Calculated properties

Compound; Space group; System; Functional; Remark; Result
charge-compensated Gd-doped tetragonal Hf₀.₇₅Zr₀.₂₅O₂ (P42/nmc) with Gd on 6.25% of cation sites and vacancies on 1.56% of O sites; -; stress-free, one quasi-random Hf23Zr7Gd2O63 cell; HSE06 on r2SCAN+rVV10 geometries; "not checked against measurements; 4f levels left out"; "highest filled level relative to the polar Pca21 phase's (aligned at the anions) -0.06 eV; lowest empty level relative to the polar Pca21 phase's (aligned at the anions) 0.82 eV"
single interstitial Ir atom in a-GeO₂; -; charge +2, mean over cells' lowest sites; r2SCAN meta-GGA; a learned potential made the glass; "Bader charge of Ir 1.14 e; net spin moment 1 μB"
amorphous InGaO_x (In/Ga = 1/5); -; "Ga atom (bonded to 5 O; 3.19 Å from the defect) at an O vacancy with one H 3.0 Å away (charge -1; as H on metal; the missing O was bonded to 3 Ga; the metals nearest to the vacant site are Ga at 1.4 Å, Ga at 1.7 Å, Ga at 2.2 Å, Ga at 3.5 Å and Ga at 3.5 Å)"; r2SCAN meta-GGA; "not checked against measurements; a learned potential made the glass; metals trap two of the electrons, and in HSE06 such forms are almost never as stable as charge +1; includes a lasting rearrangement of the glass; without the cell's charged background, about 0.2 eV higher per unit of positive charge; with the core hole its sign may differ"; "initial-state Ga 1s binding-energy shift (relative to its element's mean in the defect-free film) -0.53 eV; initial-state Ga 1s binding-energy shift (relative to the same atom without the defect) -0.04 eV"
(001)-oriented monoclinic HfO₂ after surface hydroxylation (7.6 × 10¹⁴ OH/cm² in bridging sites); -; F atom (bonded to Si, and to Hf of the surface) of intact adsorbed SiF4, coverage 0.95 per nm²; PBEsol ΔSCF on r2SCAN+rVV10 geometries; its lab check passed, but had no case like this; core-level F 1s binding energy (from the vacuum level of the adsorbate-free surface, calibrated to one measured line) 690.64 eV
amorphous Ga-Zn oxide (Ga:Zn = 1:5); -; "Ga atom (bonded to 4 O; 3.83 Å from the defect) at an O vacancy with one H 2.8 Å away (charge -1; as H on metal; the missing O was bonded to 1 Ga and 2 Zn; the metals nearest to the vacant site are Zn at 1.5 Å, Ga at 1.6 Å, Zn at 1.9 Å, Zn at 3.2 Å and Zn at 3.5 Å)"; r2SCAN meta-GGA; "such values missed their lab check; a learned potential made the glass; metals trap two of the electrons, and in HSE06 such forms are almost never as stable as charge +1"; "quadrupole coupling C_Q of ⁷¹Ga 16.2 MHz; field-gradient asymmetry η 0.27"
interstitial H in amorphous In-Ti-O with an In/Ti atomic ratio of 5/1; -; charge -1, with H bonded to In at 1.84 Å, In at 1.88 Å, and 2.60 Å from the nearest O; r2SCAN meta-GGA; "a learned potential made the glass; this method's wavenumbers just missed their lab check"; "highest harmonic wavenumber of H 1780 cm-1; Bader charge of H -0.45 e"
Ru(0001)-(1×1)-H with H in all fcc hollows; -; "O atom (in C8H21HfO4; bonded to H, C and Hf) of reacted Hf(OEt)4 (turned into C8H21HfO4 (with H from the slab, on Ru)), coverage 0.63 per nm²"; RPBE ΔSCF on r2SCAN+rVV10 geometries; "not checked against measurements; other products may be lower"; core-level O 1s binding-energy shift (relative to O bonded to C and Hf in gaseous Hf(OEt)4, a mean over 4 such atoms, after adding the adsorbate-free surface's work function) 1.53 eV
a Si vacancy near the interface of Al2O3 on Si(001); -; 0.4 Å into the Si from interface 2, the lower (001) face of Si against Al2O3, at a site bonded to 2 O + 2 Si, Fermi level at the VBM of Si, against Si; HISS; "one site in one model; includes a wider rearrangement of the stack; its rebonding leaves an atom further out short of a bond; not converged with the cell's size; not checked against measurements"; formation energy (charge +2) 3.79 eV
amorphous InGaO_x (In/Ga = 1/1); -; "O atom (of a hydroxyl; neighbours In at 2.17 Å (which has 6 O), In at 2.40 Å (5 O), In at 2.47 Å (6 O); H at 0.972 Å; 0.97 Å from the defect) at an O vacancy holding two H (charge +2; as one H on metal and a hydroxyl; the missing O was bonded to 2 In and 1 Ga; nearest metals Ga at 1.8 Å, In at 2.3 Å, In at 2.9 Å, In at 3.7 Å and Ga at 3.7 Å)"; HSE06 on r2SCAN geometries; "such values missed their lab check; a learned potential made the glass"; "quadrupole coupling C_Q of ¹⁷O -5.89 MHz; field-gradient asymmetry η 0.65"
rutile SnO₂; -; In–Al defect pair (InSn–AlSn), charge -1, spin 1/2, about Cs symmetry, nucleus: Al with 6 O at 1.86 to 2.06 Å, part of the defect, 2.06 Å from the atom with the most spin; HSE06 hybrid DFT; the isotropic part lacks core polarization; "principal ²⁷Al hyperfine value (smallest in size) -12.3 MHz; principal ²⁷Al hyperfine value (middle in size) -15.2 MHz; principal ²⁷Al hyperfine value (largest in size) -15.5 MHz"
the reaction SiH2Cl2* → SiHCl2* + H* on Si-terminated IrSi(011) (axes b < a < c) precovered with 8.9 Cl per nm²; -; 1.57 nm² cell; rev-vdW-DF2; this method missed its lab check on clean surfaces' barriers; "activation barrier from the adsorbed reactant 0.89 eV; energy of the transition state relative to the gas-phase reactant 0.57 eV; energy of the transition state less that on the clean surface, both relative to the gas 0.98 eV"
amorphous mixed oxide of indium, gallium and zinc in the atomic proportions 3:2:1; -; "In atom (bonded to 6 O; 2.76 Å from the defect) at an O vacancy (charge +2; the missing O was bonded to 1 In, 2 Ga and 1 Zn; nearest metals Zn at 2.4 Å, Ga at 2.5 Å, In at 2.8 Å, Ga at 2.9 Å and Ga at 3.5 Å)"; r2SCAN meta-GGA; "such values missed their lab check, which had only other elements; a learned potential made the glass"; "quadrupole coupling C_Q of ¹¹⁵In 269 MHz; field-gradient asymmetry η 0.89"
wurtzite GaN; -; Sn–Fe defect pair (SnGa–FeGa), net spin 5 μB at charge +1 and 4 μB at charge 0, in a metastable form at charge 0; HSE06 hybrid DFT; such energies were too low in their lab check; "vertical emission energy if radiative (electron capture at charge +1) 0.44 eV; vertical photoionization energy (electron release from charge 0) 1.51 eV; vertical emission energy if radiative (hole capture at charge 0) 1.70 eV; vertical photoionization energy (hole release from charge +1) 2.77 eV"
thermal ALD of molybdenum on Mo(111) with Cp2MoH2 as the precursor, O₂ as the first reactant gas and H₂ as the second; -; doses: 10 Pa for 2 s then 100 Pa for 10 s then 100 Pa for 10 s, with 5 s purges; a mean-field microkinetic model on r2SCAN+rVV10//rev-vdW-DF2 (worse than guessing on published processes); "this model missed its lab check; the precursor already loosens a ligand as it lands; the model has no sink for the precursor's carbon, so any that stays limits growth; saturation is unsure, as dense layers rebuild the surface"; lowest temperature of the ALD window (scanned from 50 to 400 °C) 350 °C
(0001) face of β-Si₃N₄ bearing 6.0 NH₂ and 6.0 NH per 100 Å²; -; reaction N-H* + TiCp(NMe2)3 → N-Ti(C5H5)(NMe2)2* + HNMe2 (first ligand exchange), 1.50 nm² cell; HSE06-D3(BJ)//r2SCAN+rVV10 with a ωB97M-V cluster correction; not checked against measurements; "adsorption energy before reaction (negative if bound) -0.87 eV; reaction energy (from the separated reactants to the separated products) -0.13 eV; reaction energy (from the separated reactants to the adsorbed products, before desorption) 0.56 eV"
NbB₂; P6/mmm; Cl hopping between interstitial positions, in the fastest direction, along [001], under 1 bar of Cl2, as if the solution stayed dilute and no compound formed; RPBE + harmonic transition-state theory on rescaled r2SCAN geometries and vibrations; "not checked against measurements; the real crystal is probably full of vacancies, unlike this ideal one; the small cell strains the interstitial, raising its energy; the small cell strains the saddle, raising its energy"; "log10 of the permeability in atoms/(m s) (100 °C) -145.4; log10 of the permeability in atoms/(m s) (400 °C) -72.8; log10 of the permeability in atoms/(m s) (800 °C) -39.1"